scalar-relativistic r²SCAN run on Mn–In pair (neutral atoms, isolated), lowest electronic state found finished: energy spacing of the two most stable electronic configurations identified at an interatomic distance of 1.5 Å = 0.81 eV, energy spacing of the two most stable electronic configurations identified at an interatomic distance of 1.6 Å = 0.94 eV, energy spacing of the two most stable electronic configurations identified at an interatomic distance of 1.8 Å = 0.79 eV, energy spacing of the two most stable electronic configurations identified at an interatomic distance of 2 Å = 0.57 eV, energy spacing of the two most stable electronic configurations identified at an interatomic distance of 2.2 Å = 0.09 eV, energy spacing of the two most stable electronic configurations identified at an interatomic distance of 2.4 Å = 0.34 eV
scalar-relativistic r²SCAN run on an isolated pair of neutral Hg and Tl atoms, lowest electronic state found finished: energy spacing of the two most stable electronic configurations identified at an interatomic distance of 0.45 Å = 0.61 eV, energy spacing of the two most stable electronic configurations identified at an interatomic distance of 0.6 Å = 0.59 eV, energy spacing of the two most stable electronic configurations identified at an interatomic distance of 1.3 Å = 0.68 eV, energy spacing of the two most stable electronic configurations identified at an interatomic distance of 1.5 Å = 0.13 eV, energy spacing of the two most stable electronic configurations identified at an interatomic distance of 1.6 Å = 0.54 eV, energy spacing of the two most stable electronic configurations identified at an interatomic distance of 2.4 Å = 0.86 eV
scalar-relativistic r²SCAN run on Li–Pt pair (neutral atoms, isolated), lowest electronic state found finished: energy spacing of the two most stable electronic configurations identified at an interatomic distance of 0.125 Å = 0.36 eV, energy spacing of the two most stable electronic configurations identified at an interatomic distance of 0.15 Å = 0.44 eV, energy spacing of the two most stable electronic configurations identified at an interatomic distance of 0.2 Å = 0.53 eV, energy spacing of the two most stable electronic configurations identified at an interatomic distance of 0.25 Å = 0.60 eV, energy spacing of the two most stable electronic configurations identified at an interatomic distance of 0.3 Å = 0.76 eV, energy spacing of the two most stable electronic configurations identified at an interatomic distance of 0.35 Å = 0.97 eV
scalar-relativistic r²SCAN run on Cr–Mo pair (neutral atoms, isolated), lowest electronic state found finished: energy spacing of the two most stable electronic configurations identified at an interatomic distance of 0.3 Å = 0.88 eV, energy spacing of the two most stable electronic configurations identified at an interatomic distance of 0.35 Å = 0.07 eV, energy spacing of the two most stable electronic configurations identified at an interatomic distance of 0.4 Å = 0.06 eV, energy spacing of the two most stable electronic configurations identified at an interatomic distance of 0.45 Å = 0.71 eV, energy spacing of the two most stable electronic configurations identified at an interatomic distance of 0.5 Å = 0.77 eV, energy spacing of the two most stable electronic configurations identified at an interatomic distance of 0.6 Å = 0.05 eV
scalar-relativistic r²SCAN run on B–Cr pair (neutral atoms, isolated), lowest electronic state found finished: energy spacing of the two most stable electronic configurations identified at an interatomic distance of 1.1 Å = 0.72 eV, energy spacing of the two most stable electronic configurations identified at an interatomic distance of 1.2 Å = 0.39 eV, energy spacing of the two most stable electronic configurations identified at an interatomic distance of 1.3 Å = 0.32 eV, energy spacing of the two most stable electronic configurations identified at an interatomic distance of 1.4 Å = 0.37 eV, energy spacing of the two most stable electronic configurations identified at an interatomic distance of 1.5 Å = 0.42 eV, energy spacing of the two most stable electronic configurations identified at an interatomic distance of 1.6 Å = 0.07 eV
scalar-relativistic r²SCAN run on P–Tc pair (neutral atoms, isolated), lowest electronic state found finished: energy spacing of the two most stable electronic configurations identified at an interatomic distance of 0.3 Å = 0.99 eV, energy spacing of the two most stable electronic configurations identified at an interatomic distance of 0.35 Å = 0.19 eV, energy spacing of the two most stable electronic configurations identified at an interatomic distance of 0.4 Å = 0.15 eV, energy spacing of the two most stable electronic configurations identified at an interatomic distance of 0.45 Å = 0.28 eV, energy spacing of the two most stable electronic configurations identified at an interatomic distance of 0.5 Å = 0.04 eV, energy spacing of the two most stable electronic configurations identified at an interatomic distance of 0.6 Å = 0.08 eV
scalar-relativistic r²SCAN run on Cu–Lu pair (neutral atoms, isolated), lowest electronic state found finished: energy spacing of the two most stable electronic configurations identified at an interatomic distance of 0.35 Å = 0.46 eV, energy spacing of the two most stable electronic configurations identified at an interatomic distance of 0.4 Å = 0.80 eV, energy spacing of the two most stable electronic configurations identified at an interatomic distance of 0.45 Å = 0.85 eV, energy spacing of the two most stable electronic configurations identified at an interatomic distance of 0.6 Å = 0.14 eV, energy spacing of the two most stable electronic configurations identified at an interatomic distance of 0.8 Å = 0.43 eV, energy spacing of the two most stable electronic configurations identified at an interatomic distance of 0.9 Å = 0.90 eV
scalar-relativistic r²SCAN run on an isolated pair of neutral Mg and Br atoms, lowest electronic state found (remark: the basis may hold a barely bound electron too tightly) finished: energy spacing of the two most stable electronic configurations identified at an interatomic distance of 0.6 Å = 0.23 eV
scalar-relativistic r²SCAN run on V–Ni pair (neutral atoms, isolated), lowest electronic state found finished: energy spacing of the two most stable electronic configurations identified at an interatomic distance of 0.8 Å = 0.21 eV, energy spacing of the two most stable electronic configurations identified at an interatomic distance of 0.9 Å = 0.52 eV, energy spacing of the two most stable electronic configurations identified at an interatomic distance of 1 Å = 0.32 eV, energy spacing of the two most stable electronic configurations identified at an interatomic distance of 1.1 Å = 0.13 eV, energy spacing of the two most stable electronic configurations identified at an interatomic distance of 1.2 Å = 0.03 eV, energy spacing of the two most stable electronic configurations identified at an interatomic distance of 1.3 Å = 0.09 eV
scalar-relativistic r²SCAN run on As–Ru pair (neutral atoms, isolated), lowest electronic state found finished: energy spacing of the two most stable electronic configurations identified at an interatomic distance of 1 Å = 0.16 eV, energy spacing of the two most stable electronic configurations identified at an interatomic distance of 1.1 Å = 0.17 eV, energy spacing of the two most stable electronic configurations identified at an interatomic distance of 1.2 Å = 0.67 eV, energy spacing of the two most stable electronic configurations identified at an interatomic distance of 1.5 Å = 0.55 eV, energy spacing of the two most stable electronic configurations identified at an interatomic distance of 1.6 Å = 0.23 eV, energy spacing of the two most stable electronic configurations identified at an interatomic distance of 1.8 Å = 0.12 eV
scalar-relativistic r²SCAN run on P–W pair (neutral atoms, isolated), lowest electronic state found finished: energy spacing of the two most stable electronic configurations identified at an interatomic distance of 0.35 Å = 0.29 eV, energy spacing of the two most stable electronic configurations identified at an interatomic distance of 0.4 Å = 1 eV, energy spacing of the two most stable electronic configurations identified at an interatomic distance of 0.8 Å = 0.99 eV, energy spacing of the two most stable electronic configurations identified at an interatomic distance of 1 Å = 0.63 eV, energy spacing of the two most stable electronic configurations identified at an interatomic distance of 1.1 Å = 0.49 eV, energy spacing of the two most stable electronic configurations identified at an interatomic distance of 1.2 Å = 0.02 eV
scalar-relativistic r²SCAN run on an isolated pair of neutral Li and K atoms, lowest electronic state found finished: energy spacing of the two most stable electronic configurations identified at an interatomic distance of 0.35 Å = 0.27 eV, energy spacing of the two most stable electronic configurations identified at an interatomic distance of 0.4 Å = 0.16 eV, energy spacing of the two most stable electronic configurations identified at an interatomic distance of 0.45 Å = 0.21 eV, energy spacing of the two most stable electronic configurations identified at an interatomic distance of 0.5 Å = 0.43 eV, energy spacing of the two most stable electronic configurations identified at an interatomic distance of 0.6 Å = 0.85 eV, energy spacing of the two most stable electronic configurations identified at an interatomic distance of 0.7 Å = 0.20 eV
scalar-relativistic r²SCAN run on an isolated pair of neutral Na and Fe atoms, lowest electronic state found finished: energy spacing of the two most stable electronic configurations identified at an interatomic distance of 0.15 Å = 0.66 eV, energy spacing of the two most stable electronic configurations identified at an interatomic distance of 0.6 Å = 0.37 eV, energy spacing of the two most stable electronic configurations identified at an interatomic distance of 0.7 Å = 0.44 eV, energy spacing of the two most stable electronic configurations identified at an interatomic distance of 1 Å = 0.29 eV, energy spacing of the two most stable electronic configurations identified at an interatomic distance of 1.1 Å = 0.29 eV, energy spacing of the two most stable electronic configurations identified at an interatomic distance of 1.2 Å = 0.54 eV
scalar-relativistic r²SCAN run on an isolated pair of neutral Ni atoms, lowest electronic state found finished: energy spacing of the two most stable electronic configurations identified at an interatomic distance of 1.6 Å = 0.03 eV, energy spacing of the two most stable electronic configurations identified at an interatomic distance of 1.8 Å = 0.02 eV, energy spacing of the two most stable electronic configurations identified at an interatomic distance of 2 Å = 0.02 eV
scalar-relativistic r²SCAN run on H–Al pair (neutral atoms, isolated), lowest electronic state found finished: energy spacing of the two most stable electronic configurations identified at an interatomic distance of 0.05 Å = 0.28 eV, energy spacing of the two most stable electronic configurations identified at an interatomic distance of 0.07 Å = 0.46 eV, energy spacing of the two most stable electronic configurations identified at an interatomic distance of 0.1 Å = 0.67 eV, energy spacing of the two most stable electronic configurations identified at an interatomic distance of 0.125 Å = 0.77 eV, energy spacing of the two most stable electronic configurations identified at an interatomic distance of 0.15 Å = 0.81 eV, energy spacing of the two most stable electronic configurations identified at an interatomic distance of 0.2 Å = 0.77 eV
scalar-relativistic r²SCAN run on Al–I pair (neutral atoms, isolated), lowest electronic state found finished: energy spacing of the two most stable electronic configurations identified at an interatomic distance of 1 Å = 0.64 eV, energy spacing of the two most stable electronic configurations identified at an interatomic distance of 1.1 Å = 0.85 eV